Computed values

[r2SCAN on HSE06 geometries] zinc blende GaP, missing phosphorus atom (VP), charge -2, spin 1/2, about C2 symmetry, nucleus: P with 4 Ga at 2.34 to 2.41 Å, 2.41 Å from the atom with the most spin, mean of 2 alike (remark: this charge is never the stable one; the isotropic part lacks core polarization): isotropic ³¹P hyperfine coupling a = 85.9 MHz, axial ³¹P hyperfine coupling b (A∥ = a + 2b) = 10.2 MHz
[r2SCAN on HSE06 geometries] zinc blende InP (space group F-43m, No. 216), phosphorus self-interstitial (P_i), charge 0, spin 1/2, about Cs symmetry, nucleus: P with 4 In at 2.53 to 2.56 Å, 4.93 Å from the atom with the most spin, mean of 2 alike (remark: the isotropic part lacks core polarization): isotropic ³¹P hyperfine coupling a = 70.4 MHz, axial ³¹P hyperfine coupling b (A∥ = a + 2b) = 9.58 MHz
[DFT-HSE06] alpha-quartz SiO2 (space group P3221, No. 154), phosphorus replacing silicon (PSi), charge 0, spin 1/2, about C2 symmetry, nucleus: P with 4 O at 1.59 to 1.67 Å, part of the defect and with the most spin (remark: this charge is never the stable one; the isotropic part lacks core polarization): isotropic ³¹P hyperfine coupling a = 3142 MHz, axial ³¹P hyperfine coupling b (A∥ = a + 2b) = 138 MHz